harmonic transition-state theory on rev-vdW-DF2 predicts that the reaction CH2NC(CH3)NC* + O* → CHNC(CH3)NC* + OH* on Ru(10-15) (remark: this method missed its lab check on barriers) has a base-10 logarithm of the per-site forward rate constant in s⁻¹ at 200 °C and unit coverages of -3.7, a base-10 logarithm of the per-site forward rate constant in s⁻¹ at 300 °C and unit coverages of -0.8, a base-10 logarithm of the per-site forward rate constant in s⁻¹ at 400 °C and unit coverages of 1.3 and a log10 of the reverse rate constant in s⁻¹ at 300 °C, per site at unit coverages of 0.8.
harmonic transition-state theory on rev-vdW-DF2 gives the Mo(C2H4)Br3* fragmentation step giving MoBr3* + C2H4* on an Mo(110) slab (remark: this method missed its lab check on barriers; a lower path, on which other bonds change too, may exist; a reactant or product has no intact minimum; further bonds break past the saddle) a log10 k_f(200 °C) in s⁻¹ of 3.3, a log10 k_f(300 °C) in s⁻¹ of 4.9 and a log10 k_f(400 °C) in s⁻¹ of 6.0.
harmonic transition-state theory on RPBE//rev-vdW-DF2 predicts that RhCl(CO)2(a) → Rh(CO)2(a) + Cl(a) on the Rh(111) facet has a log10 k_f(200 °C) in s⁻¹ of 10.5, a log10 k_f(300 °C) in s⁻¹ of 10.9, a log10 k_f(400 °C) in s⁻¹ of 11.1, a log10 of the reverse rate constant in s⁻¹ at 300 °C, per site at unit coverages of 10.7 and a log₁₀ of the surface reaction probability per collision from the gas phase at 300 °C of 0.0.
harmonic transition-state theory on RPBE//rev-vdW-DF2 predicts that the elementary reaction MoO2Cl2* → MoO2Cl* + Cl* on Si-terminated MoSi2(112) (tetragonal phase) at a preadsorbed Si coverage of 16.9 nm⁻² (cell cross-section 1.24 nm^2) (remark: the surface itself rearranges; the layer rearranges into a lower form than its reference; the layer has a lower arrangement that the search missed; counts from the reactant's rearranged layer; may be too fast, as any rise to the separated fragments isn't counted) has a log10 k_f(200 °C) in s⁻¹ of 9.5, a log10 k_f(300 °C) in s⁻¹ of 10.0 and a log10 k_f(400 °C) in s⁻¹ of 10.4.
harmonic transition-state theory on r2SCAN+rVV10//rev-vdW-DF2 predicts that the reaction NiO(Cp)* → Ni(Cp)* + O* on Ni(111) (remark: the same calculation in rev-vdW-DF2 missed its lab check on barriers) has a log10 k_f(200 °C) in s⁻¹ of 10.5, a log10 k_f(300 °C) in s⁻¹ of 11.1, a log10 k_f(400 °C) in s⁻¹ of 11.4 and a log10 of the reverse rate constant in s⁻¹ at 300 °C, per site at unit coverages of 10.3.
harmonic transition-state theory on r2SCAN+rVV10//rev-vdW-DF2 predicts that the reaction CH2CHCCH2* → CH2CHCCH* + H* on Ir(211) (remark: the same calculation in rev-vdW-DF2 missed its lab check on barriers) has a log10 k_f(200 °C) in s⁻¹ of 10.0, a log10 k_f(300 °C) in s⁻¹ of 10.5, a log10 k_f(400 °C) in s⁻¹ of 10.8 and a log10 of the reverse rate constant in s⁻¹ at 300 °C, per site at unit coverages of 3.6.
harmonic transition-state theory on r2SCAN+rVV10//rev-vdW-DF2 gives SiH2OCH(CH2N(CH3)2)(CH3)* + H* formation from SiH3OCH(CH2N(CH3)2)(CH3)* on (111)-oriented, Ni/Si-terminated NiSi (remark: the same calculation in rev-vdW-DF2 missed its lab check on barriers; the saddle has no imaginary mode on a rigid slab; it probably has a faster way to split; DFT didn't follow the whole path) a log10 k_f(200 °C) in s⁻¹ of 3.1, a log10 k_f(300 °C) in s⁻¹ of 4.8, a log10 k_f(400 °C) in s⁻¹ of 6.0, a log10 of the reverse rate constant in s⁻¹ at 300 °C, per site at unit coverages of -5.7 and a log₁₀ of the surface reaction probability per collision from the gas phase at 300 °C of -2.5.
harmonic transition-state theory on rev-vdW-DF2 gives WOCl(a) → WO(a) + Cl(a) on the Si-terminated (112) face of the tetragonal polymorph of WSi2 (remark: this method missed its lab check on barriers) a log10 k_f(200 °C) in s⁻¹ of 6.5, a log10 k_f(300 °C) in s⁻¹ of 7.5, a log10 k_f(400 °C) in s⁻¹ of 8.2 and a log10 of the reverse rate constant in s⁻¹ at 300 °C, per site at unit coverages of 7.7.
harmonic transition-state theory on rev-vdW-DF2 gives TiBr2_ad → TiBr_ad + Br_ad on Al-terminated γ-TiAl (110) (remark: this method missed its lab check on barriers) a log10 k_f(200 °C) in s⁻¹ of 3.6, a log10 k_f(300 °C) in s⁻¹ of 5.2, a log10 k_f(400 °C) in s⁻¹ of 6.2 and a log10 of the reverse rate constant in s⁻¹ at 300 °C, per site at unit coverages of 11.3.
harmonic transition-state theory on r2SCAN+rVV10//rev-vdW-DF2 predicts that cleavage of hydrogen from surface-bound CH3CH2CH2CH, with CH3CH2CH2C and H both staying adsorbed, on C54-TiSi2(111) terminated by silicon (remark: the same calculation in rev-vdW-DF2 missed its lab check on barriers) has a log10 k_f(200 °C) in s⁻¹ of 7.8, a log10 k_f(300 °C) in s⁻¹ of 8.8, a log10 k_f(400 °C) in s⁻¹ of 9.5 and a log10 of the reverse rate constant in s⁻¹ at 300 °C, per site at unit coverages of 8.3.
harmonic transition-state theory on RPBE//rev-vdW-DF2 gives the elementary step RuHF4* + * → RuF4* + H* on RuAl(100) with Al termination a log10 k_f(200 °C) in s⁻¹ of 5.9, a log10 k_f(300 °C) in s⁻¹ of 7.2, a log10 k_f(400 °C) in s⁻¹ of 8.0 and a log10 of the reverse rate constant in s⁻¹ at 300 °C, per site at unit coverages of 4.5.
harmonic transition-state theory on rev-vdW-DF2 predicts that CCHCHCHC* dissociation to CCHCHCC* and H* on the Al/Ni-terminated NiAl(110) surface at a preadsorbed O coverage of 8.5 nm⁻² (cell cross-section 0.94 nm^2) (remark: this method missed its lab check on clean surfaces' barriers; the layer rearranges into a higher form than its reference, and a lower one may exist; the surface itself rearranges) has a log10 k_f(200 °C) in s⁻¹ of -11.5, a log10 k_f(300 °C) in s⁻¹ of -7.2, a log10 k_f(400 °C) in s⁻¹ of -4.1 and a log10 of the reverse rate constant in s⁻¹ at 300 °C, per site at unit coverages of 3.5.
harmonic transition-state theory on RPBE//rev-vdW-DF2 gives the surface reaction CH3CH(CH3)NC(CH3)NC(CH2)CH2* + O* ⟶ CH3CH(CH2)NC(CH3)NC(CH2)CH2* + OH* on the Cu(111) slab a base-10 logarithm of the per-site forward rate constant in s⁻¹ at 200 °C and unit coverages of 0.2, a base-10 logarithm of the per-site forward rate constant in s⁻¹ at 300 °C and unit coverages of 2.4, a base-10 logarithm of the per-site forward rate constant in s⁻¹ at 400 °C and unit coverages of 3.9 and a log10 of the reverse rate constant in s⁻¹ at 300 °C, per site at unit coverages of 4.5.
harmonic transition-state theory on optB88-vdW//rev-vdW-DF2 predicts that SiHN(CH3)2* → N(CH3)2* + SiH* on Ru/Si-terminated RuSi(110) with the CsCl structure (remark: the same calculation in rev-vdW-DF2 missed its lab check on barriers) has a log10 k_f(200 °C) in s⁻¹ of 2.5, a log10 k_f(300 °C) in s⁻¹ of 4.4, a log10 k_f(400 °C) in s⁻¹ of 5.7 and a log10 of the reverse rate constant in s⁻¹ at 300 °C, per site at unit coverages of 12.2.
harmonic transition-state theory on optB88-vdW//rev-vdW-DF2 gives the transfer of one iodine atom from adsorbed Mo(NH2)I to the Mo/N-terminated β-Mo2N(001) surface to leave adsorbed Mo(NH2) (remark: the same calculation in rev-vdW-DF2 missed its lab check on barriers; the program warned about an electronic state) a log10 k_f(200 °C) in s⁻¹ of 9.2, a log10 k_f(300 °C) in s⁻¹ of 9.8 and a log10 k_f(400 °C) in s⁻¹ of 10.2.
harmonic transition-state theory on r2SCAN+rVV10//rev-vdW-DF2 gives the reaction CH4* → CH3* + H* on Si-terminated ZrSi2(021) (axes c < a < b) (remark: the same calculation in rev-vdW-DF2 missed its lab check on barriers) a log10 k_f(200 °C) in s⁻¹ of -2.2, a log10 k_f(300 °C) in s⁻¹ of -0.2, a log10 k_f(400 °C) in s⁻¹ of 1.3, a log10 of the reverse rate constant in s⁻¹ at 300 °C, per site at unit coverages of -6.3 and a log₁₀ of the surface reaction probability per collision from the gas phase at 300 °C of -11.5.